Relaxed structures from a DFT study of an O vacancy near the interface of SiO2 on GaN(1-100)

They can include metastable forms and reference structures, such as a clean host or a free molecule. Learned potentials proposed many of the starting structures, and made any amorphous part.

A periodic cell (Ga80H4N80O69Si35, charge +2), relaxed in r2SCAN:
268
Lattice="12.7344 0 0 0 10.3688 0 -0.7418 0.9081 25.2844" pbc="T T T"
N 10.88 4.712 0.408
Ga 10.907 2.741 0.599
N 4.559 4.843 0.606
Ga 1.393 8.05 0.601
N 1.466 10.039 0.601
Ga 1.405 2.801 0.687
N 7.693 4.614 0.683
N 1.39 4.753 0.668
Ga 10.937 7.945 0.652
Ga 7.734 8.028 0.734
N 10.854 9.898 0.67
Ga 4.588 2.889 0.801
Ga 4.54 8.063 0.798
N 4.626 10.016 0.834
Ga 7.733 2.707 0.948
N 7.702 9.988 0.914
Ga 12.528 0.246 1.502
Ga 9.327 5.361 1.533
Ga 12.477 5.429 1.465
N 12.513 2.196 1.581
Ga 6.155 5.425 1.637
Ga 2.963 5.484 1.59
N 9.339 7.315 1.63
N 12.549 7.381 1.588
Ga 9.354 0.223 1.736
Ga 2.987 0.286 1.694
N 2.983 2.237 1.691
N 9.405 2.164 1.736
N 2.918 7.426 1.678
N 6.153 7.372 1.687
Ga 6.145 0.272 1.843
N 6.112 2.209 1.839
Ga 12.519 2.833 3.42
N 2.977 4.817 3.437
N 9.352 4.783 3.417
N 12.51 4.794 3.351
Ga 12.539 8.014 3.424
N 12.538 9.979 3.384
Ga 9.38 2.833 3.529
Ga 2.971 2.863 3.508
N 6.156 4.809 3.491
Ga 2.944 8.032 3.505
Ga 6.16 8.007 3.532
Ga 9.358 7.981 3.476
N 9.358 9.935 3.54
N 2.973 9.989 3.508
Ga 6.157 2.862 3.614
N 6.157 9.954 3.622
Ga 1.358 5.436 4.342
Ga 10.953 5.426 4.346
Ga 10.976 0.233 4.387
Ga 1.361 0.259 4.378
N 1.364 2.214 4.392
N 10.971 2.189 4.421
Ga 4.552 5.448 4.402
Ga 7.774 5.428 4.388
N 1.361 7.387 4.42
N 4.545 7.394 4.431
N 7.768 7.373 4.423
N 10.964 7.376 4.392
Ga 7.779 0.239 4.462
Ga 4.544 0.257 4.463
N 4.544 2.209 4.468
N 7.782 2.196 4.458
Ga 1.375 2.848 6.229
Ga 10.959 2.841 6.247
N 1.379 4.801 6.201
N 4.574 4.805 6.246
N 7.779 4.795 6.236
N 10.954 4.796 6.205
Ga 10.97 8.018 6.239
N 1.382 9.983 6.226
N 10.968 9.971 6.234
Ga 7.786 2.843 6.283
Ga 4.567 2.854 6.285
Ga 1.382 8.027 6.256
Ga 4.559 8.026 6.275
Ga 7.774 8.018 6.266
N 4.56 9.976 6.287
N 7.775 9.97 6.289
Ga 2.966 5.442 7.144
N -0.198 2.202 7.177
N 2.963 2.205 7.163
N 6.178 2.204 7.172
N 9.377 2.202 7.197
Ga -0.202 5.436 7.156
Ga 6.183 5.437 7.154
Ga 9.376 5.43 7.16
N -0.187 7.388 7.212
N 2.965 7.394 7.208
N 6.164 7.387 7.171
N 9.38 7.382 7.162
Ga -0.191 10.617 7.168
Ga 2.959 10.622 7.169
Ga 6.166 10.62 7.167
Ga 9.384 10.616 7.166
Ga -0.202 2.85 9.005
Ga 9.377 2.844 9.039
Ga 2.981 2.852 8.987
Ga 6.196 2.852 9.001
N -0.196 4.804 9.005
N 2.981 4.806 8.984
N 6.202 4.802 8.998
N 9.384 4.793 9.007
Ga 6.168 8.023 9.012
Ga 9.394 8.024 8.996
N -0.183 9.975 9.008
N 2.975 9.98 9.008
N 6.168 9.974 8.995
N 9.381 9.981 9
Ga -0.164 8.024 9.066
Ga 2.975 8.033 9.065
N 1.391 2.19 9.897
N 4.591 2.195 9.874
Ga 4.592 5.45 9.881
Ga 7.801 5.416 9.946
Ga 1.395 5.465 9.918
N 7.787 7.367 9.867
Ga 1.396 10.598 9.946
Ga 4.575 10.61 9.908
Ga 7.767 10.632 9.882
Ga 10.969 10.622 9.929
N 7.771 2.218 9.957
N 10.966 2.213 9.981
Ga 10.955 5.421 9.972
N 4.573 7.4 9.98
N 10.972 7.376 9.965
N 1.419 7.412 10.088
Ga 1.407 2.882 11.679
Ga 4.602 2.859 11.673
N 1.398 4.841 11.733
N 4.612 4.811 11.688
Ga 7.798 8.033 11.657
N 4.56 9.969 11.737
N 7.753 9.98 11.679
N 10.977 9.968 11.746
Ga 7.76 2.845 11.815
Ga 10.983 2.861 11.828
N 7.832 4.786 11.808
N 10.946 4.806 11.834
Ga 4.603 8.029 11.844
Ga 10.975 8.016 11.786
N 1.411 9.954 11.785
Ga 1.433 8.025 12.021
N 2.999 2.244 12.549
Ga 3.025 5.431 12.644
N 6.27 7.338 12.619
Ga 9.348 10.591 12.609
N 6.141 2.147 12.717
N -0.125 2.162 12.715
N 9.372 2.155 12.67
Ga 6.193 5.38 12.676
N 9.342 7.424 12.67
Ga -0.183 10.562 12.73
Ga 2.996 10.643 12.699
Ga 6.175 10.553 12.672
Ga -0.175 5.399 12.762
Ga 9.379 5.443 12.849
N -0.222 7.348 12.915
N 3.116 7.388 13.083
H 9.358 2.433 13.654
Si 3.013 2.905 14.191
O 6.134 4.4 14.216
O 3.04 4.49 14.161
O 6.102 9.544 14.191
O 9.168 9.787 14.206
H 2.923 10.285 14.194
Si 0.16 2.824 14.324
Si 5.867 2.828 14.337
O -0.073 4.4 14.279
Si 6.379 7.97 14.269
Si 9.223 8.191 14.276
O -0.216 9.632 14.302
Si 12.157 8.085 14.526
O 9.507 4.997 14.632
O 4.38 2.361 14.839
O 1.638 2.38 14.862
O 5.202 7.086 14.948
Si 3.626 7.499 14.859
O 7.835 7.602 14.903
O 10.612 7.761 14.957
O 11.908 2.023 15.314
O 6.796 2.09 15.401
O 3.677 8.958 15.619
O 2.798 6.502 15.813
O 0.161 7.369 15.758
Si 9.526 4.711 16.217
O 8.387 3.656 16.608
O 10.918 3.97 16.701
Si 11.5 2.484 16.802
Si 7.308 2.519 16.866
Si 3.854 9.221 17.233
O 10.589 1.265 17.316
O 9.375 5.917 17.277
O 7.958 1.154 17.413
Si 2.739 6.473 17.445
Si 0.033 7.558 17.376
O 0.306 9.141 17.593
O 2.711 10.329 17.553
O 1.206 6.597 17.947
O 3.562 7.78 17.925
O 5.236 9.687 17.948
O 6.254 3.044 17.965
O 3.397 5.159 18.1
O 11.4 7.21 18.134
Si 9.297 1.04 18.266
Si 1.378 10.007 18.412
Si 10.021 6.526 18.633
Si 0.278 2.544 18.72
O 1.531 3.517 18.803
O 0.697 1.012 18.893
O 9.344 9.957 18.887
Si 2.993 4.063 19.225
O 8.895 7.506 19.231
O 4.056 2.86 19.262
O 9.347 2.227 19.37
Si 5.651 2.636 19.416
Si 5.612 9.911 19.541
O 1.81 9.143 19.675
O 5.939 1.101 19.763
O 11.887 2.98 19.778
O 10.364 5.554 19.909
Si 8.598 8.933 19.887
O 6.985 9.137 19.965
Si 10.528 2.403 20.471
O 4.329 9.533 20.484
O 6.299 3.473 20.649
O 2.968 4.679 20.719
O 3.204 7.226 20.807
Si 2.904 8.797 20.797
O 10.883 0.938 21.007
O 8.088 5.348 21.151
O 5.362 5.819 21.18
Si 9.688 5.091 21.319
O 9.393 9.117 21.305
O 10.017 3.509 21.515
Si 6.599 4.811 21.501
Si 3.757 5.881 21.455
O 12.061 8.999 21.774
Si 10.713 9.919 21.833
O 2.076 9.142 22.136
O 10.302 5.79 22.682
Si 0.596 9.296 22.781
O 6.617 4.68 23.13
O 3.411 5.829 23.055
O 0.338 10.887 23.1
O 10.566 10.427 23.356
O 8.226 11.033 23.841
O 2.642 0.895 23.85
O 8.234 6.599 23.934
O 5.443 11.075 23.897
Si 9.845 6.474 24.087
O 5.599 6.828 24.105
Si 6.859 5.843 24.224
O 0.547 8.437 24.15
Si 9.758 1.04 24.307
Si 1.106 1.296 24.257
Si 4.003 6.629 24.326
O 10.098 2.605 24.377
O 0.8 2.861 24.369
O 10.405 7.935 24.368
Si 6.874 1.18 24.548
Si 4.042 1.306 24.505
O 3.454 8.113 24.515
H 7.044 8.706 24.497
O 4.098 2.902 24.55
O 6.983 2.753 24.665
H 0.682 5.995 24.984

A periodic cell (Ga80H4N80O69Si35, charge +2), relaxed in HSE06:
268
Lattice="12.7344 0 0 0 10.3688 0 -0.7418 0.9081 25.2844" pbc="T T T"
N 10.88 4.728 0.422
Ga 10.884 2.745 0.618
N 4.555 4.799 0.619
Ga 1.367 8.026 0.627
N 10.836 9.903 0.648
N 1.445 10.015 0.596
Ga 1.388 2.776 0.688
N 7.699 4.598 0.693
N 1.374 4.73 0.677
Ga 10.904 7.949 0.693
Ga 7.713 8.002 0.71
Ga 4.575 2.845 0.814
Ga 4.529 8.017 0.786
N 4.605 9.98 0.825
N 7.683 9.971 0.911
Ga 7.711 2.681 0.954
Ga 12.505 0.237 1.51
Ga 12.471 5.418 1.496
N 12.493 2.185 1.577
Ga 9.315 5.362 1.564
Ga 2.951 5.454 1.599
N 9.317 7.309 1.643
N 12.526 7.371 1.601
Ga 9.326 0.21 1.739
Ga 2.973 0.257 1.699
N 2.96 2.208 1.687
N 9.385 2.156 1.737
Ga 6.146 5.402 1.655
N 6.131 7.344 1.685
N 2.902 7.398 1.667
Ga 6.127 0.242 1.845
N 6.094 2.183 1.841
Ga 12.494 2.812 3.428
N 2.954 4.791 3.438
N 9.328 4.765 3.429
N 12.486 4.775 3.364
Ga 12.513 7.997 3.442
N 12.51 9.963 3.38
Ga 2.947 2.835 3.51
Ga 9.35 2.812 3.538
N 6.132 4.783 3.495
Ga 2.925 8.004 3.504
Ga 6.133 7.978 3.528
Ga 9.326 7.962 3.485
N 9.333 9.92 3.534
N 2.946 9.962 3.502
Ga 6.127 2.833 3.617
N 6.128 9.929 3.616
Ga 1.337 0.235 4.379
Ga 10.944 0.213 4.39
N 1.339 2.191 4.391
N 10.944 2.171 4.421
Ga 1.337 5.413 4.352
Ga 4.527 5.423 4.41
Ga 7.744 5.407 4.401
Ga 10.927 5.408 4.36
N 1.34 7.365 4.419
N 4.518 7.368 4.431
N 7.738 7.351 4.428
N 10.937 7.359 4.399
Ga 4.52 0.228 4.465
Ga 7.747 0.213 4.463
N 4.515 2.184 4.468
N 7.753 2.173 4.46
Ga 1.346 2.822 6.23
Ga 10.924 2.817 6.248
N 1.349 4.778 6.207
N 7.739 4.771 6.245
N 10.92 4.774 6.214
Ga 10.936 7.996 6.241
N 1.351 9.96 6.222
N 10.933 9.951 6.232
Ga 4.529 2.826 6.284
Ga 7.743 2.817 6.283
N 4.537 4.78 6.252
Ga 1.354 8.003 6.256
Ga 4.524 8.001 6.272
Ga 7.734 7.995 6.264
N 7.737 9.948 6.287
N 4.524 9.952 6.283
N 2.93 2.183 7.172
N 6.137 2.182 7.182
N 9.338 2.18 7.194
N 12.504 2.18 7.173
Ga 2.933 5.417 7.155
Ga 6.141 5.412 7.162
Ga 9.336 5.408 7.159
Ga 12.503 5.414 7.156
N 2.933 7.37 7.215
N 6.126 7.363 7.177
N 9.344 7.36 7.163
N 12.518 7.366 7.211
Ga 2.929 10.595 7.17
Ga 6.127 10.592 7.168
Ga 9.343 10.592 7.159
Ga 12.511 10.593 7.16
Ga -0.235 2.826 8.993
Ga 2.94 2.826 8.99
Ga 6.136 2.828 9.005
Ga 9.324 2.824 9.025
N -0.232 4.783 9.01
N 2.937 4.783 9.001
N 6.144 4.78 9.013
N 9.333 4.774 9.011
Ga 6.12 8.002 9.007
Ga 9.348 8.005 8.985
N -0.221 9.955 8.999
N 2.936 9.958 9.006
N 6.12 9.954 8.998
N 9.333 9.962 8.997
Ga -0.198 8.005 9.054
Ga 2.938 8.011 9.062
N 1.35 2.173 9.905
N 4.541 2.178 9.909
Ga 1.355 5.44 9.932
Ga 4.539 5.424 9.905
Ga 7.745 5.397 9.936
Ga 10.914 5.404 9.947
N 7.744 7.348 9.867
Ga 1.359 10.574 9.938
Ga 4.528 10.584 9.917
Ga 7.716 10.613 9.87
Ga 10.928 10.601 9.901
N 7.717 2.201 9.961
N 10.919 2.193 9.954
N 4.532 7.376 9.995
N 10.933 7.358 9.953
N 1.381 7.387 10.092
Ga 7.747 8.027 11.64
Ga 4.525 2.835 11.706
Ga 1.361 2.863 11.679
N 4.544 4.793 11.731
N 4.508 9.953 11.748
N 7.699 9.971 11.677
N 10.929 9.953 11.726
Ga 7.69 2.828 11.804
Ga 10.924 2.845 11.775
N 1.347 4.827 11.763
N 7.766 4.772 11.815
N 10.892 4.794 11.816
Ga 4.563 8.015 11.839
Ga 10.937 8.007 11.756
N 1.364 9.93 11.769
Ga 1.392 8.009 11.997
N 9.315 2.141 12.632
N 2.924 2.221 12.598
N 6.236 7.325 12.63
Ga 9.303 10.574 12.574
N -0.192 2.141 12.674
Ga 2.967 5.401 12.706
Ga 6.135 5.36 12.69
N 9.303 7.437 12.652
Ga -0.223 10.535 12.685
Ga 6.116 10.534 12.66
Ga 2.935 10.601 12.729
N 6.08 2.127 12.764
Ga -0.237 5.368 12.763
Ga 9.325 5.46 12.78
N -0.266 7.328 12.907
N 3.092 7.384 13.108
H 9.321 2.43 13.606
Si 2.881 2.851 14.235
O 2.878 4.438 14.221
O 6.042 4.376 14.242
Si 9.201 8.199 14.248
O 6.101 9.547 14.203
O 9.161 9.798 14.202
H 2.813 10.283 14.215
Si -0.008 2.774 14.283
O -0.249 4.344 14.291
Si 6.367 7.974 14.259
O -0.272 9.632 14.283
Si 5.776 2.81 14.364
Si 12.119 8.086 14.488
O 9.455 5.095 14.593
Si 3.63 7.554 14.85
O 1.453 2.34 14.892
O 4.29 2.358 14.894
O 7.822 7.618 14.905
O 10.582 7.769 14.948
O 5.193 7.11 14.968
O 11.533 1.955 15.102
O 6.772 2.122 15.467
O 0.133 7.383 15.735
O 3.71 8.985 15.681
O 2.797 6.553 15.802
Si 9.409 4.904 16.165
Si 10.707 2.275 16.401
O 10.595 3.833 16.633
O 8.004 4.182 16.565
Si 7.535 2.686 16.736
O 9.017 1.775 16.773
O 9.553 6.049 17.27
Si 0.091 7.61 17.332
Si 3.923 9.22 17.274
Si 2.763 6.506 17.415
O 0.42 9.191 17.525
O 11.124 1.295 17.635
O 2.809 10.342 17.695
O 1.231 6.619 17.914
O 3.612 7.774 17.948
O 3.416 5.178 18.046
O 5.283 9.69 18.04
O 6.92 2.41 18.174
O 11.496 7.372 18.188
Si 9.613 1.181 18.283
Si 1.473 9.911 18.473
Si 10.126 6.671 18.641
O 8.929 10.204 18.669
O 1.889 3.279 18.892
O 4.527 3.027 18.964
O 0.776 0.887 19.108
O 8.993 7.694 19.14
Si 3.322 4.051 19.168
Si 0.674 2.414 19.283
O 9.531 2.366 19.357
Si 5.96 2.503 19.493
O 1.813 8.948 19.677
Si 5.567 9.841 19.657
O 12.109 3.088 19.806
Si 8.553 9.067 19.807
O 10.437 5.715 19.928
O 5.819 1.017 20.042
O 6.958 9.082 20.033
Si 10.691 2.526 20.492
O 4.288 9.386 20.541
O 6.552 3.431 20.664
O 3.226 4.514 20.699
O 3.213 7.066 20.837
Si 2.879 8.629 20.841
O 11.063 1.037 20.92
O 8.193 5.399 21.138
O 9.448 9.371 21.114
O 5.473 5.755 21.18
Si 9.791 5.218 21.344
O 10.199 3.639 21.5
Si 6.741 4.797 21.529
Si 3.876 5.775 21.5
O 12.043 9.028 21.758
Si 10.773 10.036 21.789
O 2.034 9.029 22.136
O 10.371 5.884 22.71
Si 0.573 9.259 22.805
O 6.747 4.652 23.134
O 3.471 5.714 23.066
O 0.354 10.86 23.08
O 10.541 10.562 23.268
O 2.627 0.862 23.839
O 8.201 11.036 23.837
O 8.256 6.588 23.931
O 5.419 11.055 23.89
Si 9.858 6.515 24.138
O 5.602 6.744 24.077
O 0.503 8.418 24.163
Si 9.716 1.071 24.314
Si 1.098 1.264 24.273
Si 6.896 5.824 24.251
O 10.039 2.637 24.375
O 0.775 2.825 24.36
Si 4.017 6.556 24.35
O 10.374 7.993 24.378
Si 4.022 1.276 24.512
O 4.051 2.87 24.548
O 3.457 8.035 24.502
H 6.995 8.692 24.481
Si 6.844 1.156 24.559
O 6.925 2.729 24.67
H 0.659 5.982 25

A periodic cell (Ga80H4N80O69Si35, charge +1, net moment 1 μB), relaxed in HSE06:
268
Lattice="12.7344 0 0 0 10.3688 0 -0.7418 0.9081 25.2844" pbc="T T T"
N 10.874 4.712 0.417
Ga 10.891 2.736 0.611
N 4.55 4.822 0.616
Ga 1.378 8.038 0.621
N 1.454 10.028 0.607
Ga 1.393 2.787 0.695
N 7.689 4.604 0.689
N 1.378 4.739 0.678
Ga 10.913 7.937 0.669
Ga 7.721 8.011 0.705
N 10.842 9.893 0.659
Ga 4.58 2.867 0.812
Ga 4.536 8.04 0.8
N 4.613 9.999 0.832
Ga 7.718 2.691 0.95
N 7.689 9.982 0.91
Ga 12.512 0.237 1.509
Ga 9.315 5.361 1.549
Ga 12.469 5.421 1.481
N 12.499 2.187 1.582
Ga 6.147 5.416 1.647
Ga 2.953 5.469 1.599
N 9.325 7.309 1.635
N 12.533 7.373 1.594
Ga 9.335 0.211 1.736
Ga 2.979 0.272 1.7
N 2.97 2.222 1.692
N 9.391 2.157 1.735
N 2.907 7.412 1.677
N 6.141 7.359 1.688
Ga 6.137 0.257 1.844
N 6.101 2.197 1.84
Ga 12.505 2.819 3.425
N 2.965 4.803 3.439
N 9.339 4.771 3.421
N 12.497 4.782 3.357
Ga 12.524 8.002 3.433
N 12.523 9.967 3.383
Ga 2.96 2.846 3.512
Ga 9.365 2.818 3.531
N 6.144 4.795 3.492
Ga 2.935 8.016 3.508
Ga 6.149 7.99 3.528
Ga 9.341 7.966 3.475
N 9.346 9.925 3.534
N 2.961 9.974 3.507
Ga 6.142 2.845 3.614
N 6.143 9.941 3.617
Ga 1.346 5.422 4.347
Ga 1.349 0.243 4.38
Ga 10.959 0.218 4.389
N 1.35 2.2 4.39
N 10.957 2.177 4.42
Ga 4.541 5.434 4.406
Ga 7.76 5.415 4.393
Ga 10.938 5.414 4.352
N 1.349 7.374 4.419
N 4.532 7.38 4.431
N 7.754 7.36 4.426
N 10.95 7.364 4.395
Ga 4.535 0.24 4.465
Ga 7.764 0.221 4.461
N 4.53 2.196 4.467
N 7.769 2.182 4.457
Ga 1.362 2.83 6.228
Ga 10.944 2.824 6.246
N 1.364 4.787 6.202
N 4.559 4.79 6.247
N 7.764 4.78 6.238
N 10.94 4.781 6.207
Ga 10.956 8.003 6.238
N 1.368 9.969 6.223
N 10.954 9.958 6.232
Ga 4.55 2.836 6.282
Ga 7.769 2.825 6.279
Ga 1.369 8.012 6.255
Ga 4.544 8.011 6.271
Ga 7.758 8.004 6.262
N 4.545 9.963 6.283
N 7.761 9.956 6.286
Ga 2.951 5.427 7.145
N 2.948 2.192 7.162
N 6.163 2.191 7.171
N 9.362 2.188 7.195
N 12.521 2.188 7.175
Ga 6.167 5.422 7.153
Ga 9.361 5.415 7.158
Ga 12.52 5.421 7.155
N -0.199 7.374 7.213
N 2.951 7.38 7.21
N 6.148 7.372 7.172
N 9.366 7.368 7.163
Ga -0.205 10.6 7.165
Ga 2.947 10.604 7.169
Ga 6.151 10.602 7.166
Ga 9.367 10.6 7.163
Ga -0.215 2.832 8.998
Ga 2.962 2.833 8.981
Ga 6.173 2.837 8.994
Ga 9.359 2.829 9.031
N -0.211 4.789 9.006
N 2.96 4.792 8.985
N 6.182 4.79 8.998
N 9.369 4.779 9.007
Ga 6.15 8.012 9.005
Ga 9.379 8.011 8.989
N -0.198 9.961 9.002
N 2.959 9.967 9.003
N 6.151 9.963 8.992
N 9.365 9.968 8.999
Ga -0.176 8.011 9.061
Ga 2.96 8.021 9.06
N 1.373 2.177 9.897
N 4.572 2.184 9.874
Ga 1.378 5.449 9.922
Ga 4.57 5.438 9.874
Ga 7.783 5.404 9.935
N 7.773 7.356 9.863
Ga 1.384 10.578 9.945
Ga 4.556 10.592 9.91
Ga 7.746 10.619 9.873
Ga 10.956 10.606 9.919
N 7.752 2.207 9.952
N 10.95 2.199 9.975
Ga 10.941 5.407 9.963
N 4.557 7.389 9.981
N 10.959 7.362 9.963
N 1.406 7.395 10.091
Ga 7.784 8.03 11.643
Ga 4.572 2.847 11.665
Ga 1.393 2.866 11.672
N 1.376 4.83 11.743
N 4.584 4.803 11.682
N 4.541 9.964 11.736
N 7.734 9.975 11.675
N 10.963 9.955 11.741
Ga 7.736 2.834 11.8
Ga 10.964 2.845 11.812
N 7.815 4.776 11.804
N 10.93 4.792 11.831
Ga 4.59 8.028 11.834
Ga 10.965 8.005 11.776
N 1.394 9.938 11.776
Ga 1.42 8.016 12.011
N 2.976 2.237 12.551
Ga 3.009 5.419 12.65
Ga 6.17 5.378 12.646
N 6.261 7.334 12.608
Ga 9.331 10.578 12.59
N -0.147 2.143 12.712
N 6.118 2.141 12.714
N 9.352 2.143 12.654
N 9.33 7.419 12.659
Ga -0.189 10.535 12.715
Ga 6.149 10.543 12.662
Ga 2.975 10.618 12.727
Ga -0.195 5.374 12.768
Ga 9.362 5.439 12.824
N -0.234 7.328 12.918
N 3.114 7.38 13.092
H 9.335 2.42 13.634
Si 2.98 2.89 14.181
O 6.067 4.411 14.185
O 2.977 4.473 14.166
Si 6.382 7.964 14.25
O 6.112 9.534 14.187
O 9.171 9.78 14.196
H 2.87 10.303 14.213
Si 0.138 2.798 14.306
Si 5.825 2.843 14.313
O -0.145 4.362 14.297
Si 9.218 8.187 14.256
O -0.236 9.614 14.299
Si 12.142 8.071 14.516
O 9.532 5.005 14.618
O 4.351 2.366 14.837
O 1.606 2.373 14.869
O 5.215 7.078 14.939
Si 3.646 7.502 14.853
O 7.835 7.597 14.891
O 10.599 7.756 14.947
O 11.9 1.962 15.313
O 6.769 2.161 15.402
O 3.721 8.934 15.66
O 2.824 6.501 15.814
O 0.131 7.349 15.762
Si 9.425 4.775 16.196
O 8.028 4.093 16.576
Si 11.389 2.366 16.749
O 10.585 3.712 16.733
Si 7.32 2.687 16.812
O 8.338 1.491 17.13
O 9.589 5.968 17.259
Si 3.914 9.184 17.258
Si 2.772 6.455 17.435
Si 0.083 7.568 17.371
O 0.42 9.142 17.54
O 10.84 1.108 17.555
O 2.81 10.324 17.612
O 1.234 6.57 17.925
O 6.301 2.905 18.026
O 3.581 7.754 17.952
O 5.289 9.622 18.008
O 3.436 5.139 18.09
O 11.489 7.304 18.229
Si 9.36 1.102 18.268
Si 1.456 9.986 18.413
Si 10.107 6.583 18.657
Si 0.376 2.527 18.817
O 1.598 3.506 18.8
O 9.039 10.043 18.829
O 0.75 1.003 18.858
Si 3.065 4.062 19.234
O 8.941 7.552 19.193
O 4.107 2.848 19.303
O 9.386 2.271 19.38
Si 5.693 2.569 19.477
Si 5.604 9.849 19.61
O 11.924 3.001 19.745
O 1.812 9.127 19.695
O 5.962 1.033 19.834
O 10.398 5.607 19.936
Si 8.546 8.938 19.887
O 6.935 9.025 20.068
Si 10.569 2.425 20.475
O 4.3 9.526 20.528
O 6.348 3.426 20.685
O 2.983 4.678 20.716
O 3.23 7.211 20.838
Si 2.888 8.77 20.834
O 10.936 0.947 20.954
O 8.114 5.32 21.14
O 5.377 5.765 21.18
O 9.415 9.168 21.241
Si 9.717 5.115 21.337
O 10.095 3.538 21.514
Si 6.63 4.782 21.52
Si 3.779 5.862 21.48
O 12.05 9.005 21.781
Si 10.725 9.947 21.817
O 2.048 9.11 22.153
O 10.31 5.804 22.7
Si 0.575 9.284 22.807
O 6.654 4.667 23.136
O 3.415 5.796 23.065
O 0.329 10.874 23.11
O 10.539 10.479 23.313
O 8.209 11.039 23.84
O 2.627 0.884 23.852
O 8.235 6.579 23.934
O 5.424 11.072 23.896
Si 9.839 6.478 24.115
O 5.587 6.783 24.096
Si 6.863 5.831 24.241
O 0.522 8.429 24.165
Si 9.732 1.049 24.312
Si 1.096 1.282 24.275
Si 3.999 6.599 24.345
O 10.069 2.611 24.381
O 0.782 2.843 24.374
O 10.382 7.944 24.372
Si 4.027 1.294 24.513
O 3.452 8.079 24.519
H 7.008 8.707 24.476
Si 6.855 1.169 24.556
O 4.066 2.887 24.553
O 6.95 2.741 24.666
H 0.668 5.984 24.998
